Calculated properties

Q: What does ωB97M-V/C-PCM//B3LYP-D4 give for Si–H oxidation in Si(SiH₃)₃–H (Si model cluster) by HO₂⁻(aq) (cluster-continuum, 1 added explicit waters, etchant at 1 M, stepwise oxidative path) (remark: this method missed its lab check; probably too high, as this functional overestimates saddles with a long O-O bond; with so few waters the separated reactants lie too high, so the etchant seems too reactive)?
A: The G_rel of TS2 (H–O formation, Si–H and O–O scission, 25 °C, zero at isolated reactants) is 69.4 kJ mol⁻¹.

Q: What does binary-encounter-Bethe (BEB) theory on Hartree-Fock orbitals with an ωB97M-V threshold give for gaseous SiCl3(OCH2CF3) (name: trichloro(2,2,2-trifluoroethoxy)silane) (remark: this method missed its lab check)?
A: The maximum total EI cross section is 17.7 Å².

Task: estimate the PBEsol result for the band of the Hf-N stretch of N bonded to two C and Hf (mixed with the N-C stretch of CH3 bonded to N; the lower in wavenumber of 2 such; one mode per cell) at the reacting site before the step O-H* + (O)2Hf(NEtMe)2* → (O)3Hf(NEtMe)* + HNEtMe (earlier: Hf(NEtMe)4 binds at O-H and loses NEtMe as HNEtMe, then the grafted group loses NEtMe as HNEtMe to another O-H) on a-SiO₂ (4.1 OH/nm²) (lateral cell size 1.5 nm²) (remark: not checked against measurements; one small patch, and a learned potential made the glass; rough, from few k-points).
Answer: IR band intensity per simulation cell (sum over both field directions parallel to the surface) 0.1 km/mol

Q: What does r2SCAN on HSE06 geometries give for the Zr(Al)-Zr(Al) complex in α-aluminium oxide (R3̄c) (charge +1, spin 1/2, about D3 symmetry, nucleus: O with 4 Al at 1.84 to 1.97 Å, 4.32 Å from the atom with the most spin, mean of 6 alike) (remark: in a test radical the isotropic part was over 25% off the all-electron value)?
A: The ¹⁷O isotropic hyperfine coupling constant is -0.94 MHz and the electron–nuclear dipolar coupling constant T for ¹⁷O (A∥ = A_iso + 2T) is -0.18 MHz.

Q: What does PBEsol give for V₃Si in the amorphous state (melt-quench structure, spins initialised parallel) (remark: a learned potential made the glass)?
A: The mass-to-volume ratio m/V is 5.75 g/cm3 and the volume change from the Pm-3n crystal with as many atoms (uncertain by 0.5 points or more) is 4 %.

Q: What does r2SCAN on r2SCAN+rVV10 geometries give for a Si atom (in SiH; bonded to H, and to 4 Cu of the surface) of the adsorbed product of the step SiH2* → SiH* + H* (earlier: SiH4 dissociates at its bond to H, then the fragment gives H to the face) on bare Cu(111) (coverage 1.14 per nm²) (remark: the product may have lower forms)?
A: The Si Bader charge (ground state) is 0.92 e, the atoms-in-molecules (AIM) charge on Si with the core vacancy present and its charge counted is -0.03 e and the change in adsorbate Bader electron population from the ground state to the core-hole state (overestimates electron transfer) is 1.60.

Task: estimate the r2SCAN+rVV10//rev-vdW-DF2 result for the surface reaction NiHCl* + H* → NiCl* + H₂* on the Al-terminated Ni₂Al₃(101̄1) surface (remark: the same calculation in rev-vdW-DF2 missed its lab check; the saddle is only one stage's, and another may be higher; DFT didn't follow the whole path; the top lies below the separated reactants or products).
Answer: Ea relative to separately adsorbed reactants 0.81 eV

Q: What does HSE06 on r2SCAN geometries give for a Zn atom (neighbours O at 1.92, 2.02 and 2.19 Å; nearest metal Zn at 2.78 Å; 2.73 Å from the defect) with the most spin in its sphere at an O vacancy holding one H (charge 0; as H on metal; the missing O was bonded to 1 Ga and 3 Zn; nearest metals Zn at 1.7 Å, Zn at 2.0 Å, Ga at 2.2 Å, Zn at 2.7 Å and Zn at 3.0 Å) in amorphous gallium-zinc oxide (1:1 Ga:Zn) (remark: a learned potential made the glass; it may ionize in a larger cell; this form is never the stable one in HSE06)?
A: The s-like net spin within the atom's PAW radius is 0.090 electrons, the p-orbital spin population in the atom's PAW sphere is 0.054 electrons and the nd↑ − nd↓ in the atom's PAW sphere is 0.006 electrons.

Q: What does r²SCAN give for an O atom (bonded to 1 Ga and 3 Zn; 3.22 Å from the defect) at an O vacancy with one H 2.3 Å away (charge -1; as H on metal; the missing O was bonded to 1 Ga and 3 Zn; the metals nearest to the vacant site are Ga at 1.5 Å, Zn at 1.7 Å, Zn at 1.7 Å, Zn at 2.6 Å and In at 3.4 Å) in amorphous 1:3:6 indium-gallium-zinc oxide (remark: not checked against measurements; a learned potential made the glass; metals trap two of the electrons, and in HSE06 such forms are almost never as stable as charge +1; without the cell's charged background, about 0.2 eV higher per unit of positive charge; with the core hole its sign may differ)?
A: The O 1s binding energy shift without final-state effects, relative to the O average in the defect-free film is 0.33 eV and the initial-state chemical shift of the O 1s XPS binding energy from the same atom's defect-free value is 0.03 eV.

Q: What does r2SCAN molecular dynamics give for the recoil ejection of O from the surface of fluorinated monoclinic HfO₂(001) surface with 7.6 bridging fluorine atoms per square nanometre (O recoil of 16.74 eV, one trajectory, polar 50° from the outward normal, azimuth random among open directions, O 0.21 Å below the topmost atom with 2 bonds to surface Hf atoms, 1.06 nm² cell, 0 K)?
A: The peak pull-back force F_max(O) is 5.32 eV/Å, the outward z-displacement of O at max. force is 1.03 Å, the ejection angle from the surface normal as the O clears the surface is 70 degrees, the in-plane kinetic energy of O on leaving the surface is 5.12 eV, the total kinetic energy of the slab atoms at the moment the O comes clear is 0.70 eV and the largest slab-atom displacement at the moment the ejected O comes clear is 0.30 Å.

Q: What does HSE06 at r2SCAN's lattice give for the O(C)-C(Si) complex in 3C-silicon carbide (F4̄3m) (3C polytype, charge +2, C3v symmetry, local vibrational mode: the only one, 2-fold degenerate) (remark: may lie within the host's longitudinal optical band)?
A: The wave number within the harmonic approximation is 1044 cm^-1.

Q: What does ωB97M-V/SMD//B3LYP-D4 with no outer waters give for [Ce(C₄H₅NO₄)(H₂O)₆]⁺ in aqueous solution (tricapped trigonal prismatic, doublet, ligand bound by 1 amine N and 2 carboxyl O; ligand, in any protonation state: iminodiacetate) (remark: a structure keeps a stray imaginary mode)?
A: The highest occupied molecular orbital (HOMO) energy is -8.633 eV, the lowest virtual orbital energy εL (possibly a diffuse state) is 0.313 eV, the Gibbs energy of solvation in a continuum solvent is -623.6 kJ mol⁻¹ and the molecular dipole moment referenced to the center of mass is 33.52 D.

Q: What does DD-RSH-CAM give for the Cᵢ defect in ordered Ga₀.₇₅Al₀.₂₅P (P4̄3m) (alloy with ordered site occupancies)?
A: The C–P nearest-neighbour bond length for charge +2 is 1.74 Å, the C–P nearest-neighbour bond length for charge +1 is 1.77 Å, the C–P nearest-neighbour bond length for charge 0 is 1.69 Å and the C–P nearest-neighbour bond length for charge -1 is 1.75 Å.

Task: estimate the r²SCAN result for an O atom (bonded to 2 Ga and 1 Zn; 2.97 Å from the defect) at an O vacancy holding one H (charge -1; as H on metal; the missing O was bonded to 2 In and 1 Zn; nearest metals In at 1.5 Å, In at 1.8 Å, Zn at 2.1 Å, Ga at 3.3 Å and Zn at 3.5 Å) in low-density a-InGaZnO₄ (ρ = 5.24 g/cm³) (remark: such values missed their lab check; a learned potential made the glass; it may ionize in a larger cell; metals trap two of the electrons, and in HSE06 such forms are almost never as stable as charge +1; the sign means little, as η is near 1).
Answer: nuclear quadrupole coupling constant C_Q of ¹⁷O -3.40 MHz and quadrupole asymmetry parameter η 0.91

Task: estimate the RPBE//r2SCAN+rVV10 result for the removal of one surface atom as ZrF4(g) on rearranged form of bare monoclinic ZrO2(001), after adsorbing 16.8 HF per nm² (1.07 nm² cell) (remark: not checked against measurements; a rebuilt layer, which a real surface needn't reach; an upper bound).
Answer: minimum removal energy over the sites sampled, any ligands coming from the surface 0.87 eV

Q: What does HSE06 give for an O atom (bonded to 2 Si at 1.59 to 1.66 Å with an angle of 152°; 3.5 Å from the defect's centre; 0.7 Å into the Si from the interface) at P on Si's site with added H (charge +2; 2.7 Å into the Si from the interface) in a stack of SiO₂ on (001) silicon (remark: one small model of the interface)?
A: The ground-state intrinsic atomic orbital charge q_IAO of O is -0.88 e.

Task: estimate the rev-vdW-DF2 result for the transition state for diffusion of B into the stepped Ru(10-15) surface (1.0 B atoms/nm², between its most stable site up to 2.15 Å deep and that 2.15 to 4.3 Å deep).
Answer: perpendicular height of boron measured from the outermost atoms of the clean surface -4.12 Å, shortest d(B–Ru) 1.88 Å and partial charge on B from Bader analysis 0.62 e

Q: What does RPBE//rev-vdW-DF2 give for the reaction H2O* + O* → 2 OH* on Al-terminated NiAl(100) (remark: not checked against measurements)?
A: The reaction energy relative to isolated adsorbed species, without coadsorbate interactions is -1.03 eV.

Task: estimate the ωB97M-V/C-PCM//B3LYP-D4 result for the aqueous-phase oxidation of Si(OH)-Si at its Si-Si bond (corner site, H-passivated Si10 cluster, (111) model) by H₂O₂ with NH₃ (3 additional explicit waters, 1 M preassociated etchant, alternative (not the lowest) path, multistep oxidation) (remark: this method missed its lab check).
Answer: Gibbs free energy of activation ΔG‡ at 25 °C for the greatest climb from the reactants or any previously reached minimum 68.3 kJ mol⁻¹

Q: What does r2SCAN ΔSCF on r2SCAN+rVV10 geometries give for a C atom (in C5HF6O2; bonded to 3 F and C; one of 2 alike) of reacted hexafluoroacetylacetone (enol) (split into C5HF6O2 (on Y) and H (on O)) on surface-hydroxylated bixbyite-structured Y₂O₃(111) bearing 3.1 bridge-bonded OH per nm² (surface concentration Γ = 0.52 nm⁻²) (remark: not checked against measurements; other products may be lower)?
A: The initial-state part of the C 1s shift (relative to C bonded to 3 F and C in gaseous Hhfac, a mean over 2 such atoms) is -0.96 eV.

Q: What does HSE06 on r2SCAN geometries give for an O atom (bonded to 3 In and 1 Zn; 3.46 Å from the defect) at an O vacancy with one H 3.3 Å away (charge -1; as H on metal; the missing O was bonded to 3 In and 1 Zn; the metals nearest to the vacant site are In at 1.8 Å, In at 1.9 Å, In at 2.0 Å, In at 3.4 Å and In at 3.5 Å) in amorphous In-Zn oxide (In:Zn = 2:1) (remark: such values missed their lab check; a learned potential made the glass; metals trap two of the electrons, and in HSE06 such forms are almost never as stable as charge +1)?
A: The nuclear quadrupole coupling constant C_Q of ¹⁷O is 2.41 MHz.

Task: estimate the ωB97X-D3(BJ) result for the gas-phase protolysis W(CH3O)Br4 + CH3OH → W(CH3O)2Br3 + HBr.
Answer: molar reaction entropy ΔrS at T = 298 K and p = 1 bar -22.8 J/(mol K) and zero-point energy correction to the reaction enthalpy -9.1 kJ mol⁻¹

Task: estimate the r2SCAN on r2SCAN+rVV10 geometries result for a C atom (in C9H17N2Zr; bonded to H, 2 C and Zr; one of 5 alike) of the adsorbed product of the step O-H* + ZrCp(NMe2)3 → O-Zr(C5H5)(NMe2)2* + HNMe2 on hydroxyl-terminated beta-Ga₂O₃ (010) surface carrying 5.8 OH/nm² at terminal sites and 5.8 OH/nm² at bridging sites (surface concentration Γ = 0.73 nm⁻²) (remark: the product may have lower forms).
Answer: C Bader charge (ground state) -0.24 e, atoms-in-molecules (AIM) charge on C with the core vacancy present and its charge counted -1.29 e, change in adsorbate Bader electron population from the ground state to the core-hole state (overestimates electron transfer) 0.15 and CLS_max − CLS_min for C 1s over like atoms (initial state) 0.09 eV

Task: estimate the PBEsol ΔSCF on HSE06 geometries result for an O atom (bonded to 1 H at 1.01 Å, 1 Al at 1.82 Å and 1 Zr at 2.41 Å; bonded to the added H; 1.0 Å into the amorphous Al2O3 from the interface) at interstitial H (charge +1; 1.8 Å into the amorphous Al2O3 from the interface) in a stack of amorphous ZrO₂ film on amorphous Al₂O₃ (remark: atoms' shifts narrowly missed their lab check; one small model of the interface).
Answer: EB(O 1s, with defect) − EB(O 1s, same atom without defect) 1.46 eV, O 1s binding-energy shift excluding final-state screening, vs. the same atom with no defect 1.00 eV and core-hole screening contribution to the O 1s shift with respect to the same atom in the absence of the defect 0.46 eV

Task: estimate the HSE06+D3(BJ) result for a regular Hf-O bond near the interface of amorphous HfO2 on monolayer MoS2 (2.1 Å into the amorphous HfO2 from interface 1, total charge 0, reaction: Hf-O + HF → Hf-F + H-O) (remark: one path at one site in one model; a doubtful saddle; no saddle lies above both ends; not checked against measurements).
Answer: apparent activation energy relative to the separated neutral site and gas-phase HF 0.27 eV

Q: What does r²SCAN give for Cl at an interstitial site in amorphous In-Ga-Zn oxide (In:Ga:Zn = 3:1:1 at. ratio) (charge -1, as a chloride ion, with Cl bonded to In at 2.52 Å, In at 2.56 Å, In at 2.71 Å) (remark: a learned potential made the glass)?
A: The highest harmonic wavenumber of the defect with the host atoms frozen is 265 cm^-1 and the Bader charge on that Cl atom is -0.65 e.

Q: What does rev-vdW-DF2 give for the band of the Al-O stretch of OH bonded to Al (mixed with the motion of the slab's own bonds; the lower in wavenumber of 2 such; 8 modes per cell) on AlN(0001) surface with 75% of the surface Al sites terminated by OH and 25% by H₂O (lateral cell size 1.0 nm²) (remark: not checked against measurements; the slab has an unscreened polarization field)?
A: The infrared intensity I⊥ (per cell, field perpendicular to the surface plane) is 7.2 km/mol.

Task: estimate the r2SCAN+rVV10 result for a C atom (in C9H24N3Zr; bonded to 2 H, N, C and Zr) of reacted Zr(NEtMe)4 (split into C9H24N3Zr (on Mo and O) and C3H8N (on Mo)) on Mo(110)-(2×1)-O (θ = 1/2, 3-fold hollow sites) (surface concentration Γ = 0.55 nm⁻²) (remark: other products may be lower).
Answer: shortest C-H bond distance 1.09 Å, maximum bond distance r_max(C–H) 1.13 Å, d_C-N 1.48 Å, length of the C–C bond 1.52 Å, d_C-Zr 2.55 Å and height z (z = 0 at the top heavy atom of the adsorbate-free surface) 2.0 Å

Task: estimate the PBEsol ΔSCF on HSE06 geometries result for an O atom (bonded to 2 Si at 1.74 to 1.75 Å and 1 Al at 2.05 Å; 3.2 Å from the defect's centre; 0.1 Å into the amorphous Al2O3 from the interface) at an O vacancy (charge +2; 2.8 Å into the amorphous Al2O3 from the interface) in a stack of Al₂O₃ on (001) silicon (remark: atoms' shifts narrowly missed their lab check; one small model of the interface; includes a wider rearrangement of the stack).
Answer: final-state contribution to the O 1s core-level shift relative to the mean line inside defect-free amorphous Al₂O₃ -0.95 eV

Task: estimate the PBEsol result for the GaN(101̄0)-supported Fe_6 cluster (bare support) (most stable structure located, not reacted with the substrate) (remark: the same calculation in r2SCAN+rVV10 missed its lab check; a larger cell may hold a lower, longer shape; rests on an intact structure that is metastable against reacting with the surface; the flat form isn't level).
Answer: fragmentation energy into adsorbed clusters of 4 and 2 atoms 1.59 eV

Task: estimate the PBEsol on HSE06 geometries result for Ga on Ge's site in rutile GeO2 (P42/mnm) (charge 0, spin 1/2, about Cs symmetry, nucleus: Ga with 6 O at 1.88 to 2.06 Å, part of the defect, 2.06 Å from the atom with the most spin).
Answer: ⁶⁹Ga quadrupole coupling constant -12.2 MHz and atomic spin population (Voronoi partitioning) -0.004 electrons

Q: What does r²SCAN give for an O atom (bonded to 3 In; 3.95 Å from the defect) at interstitial H (charge -1; as H on metal; nearest metals In at 1.9 Å, In at 2.0 Å, In at 2.8 Å, In at 3.0 Å and In at 3.3 Å) in In₂O₃ (amorphous) (remark: not checked against measurements; a learned potential made the glass; usually not the lowest form at this charge; without the cell's charged background, about 0.2 eV higher per unit of positive charge; with the core hole its sign may differ)?
A: The O 1s binding energy shift without final-state effects, relative to the O average in the defect-free film is -0.52 eV and the initial-state chemical shift of the O 1s XPS binding energy from the same atom's defect-free value is -0.22 eV.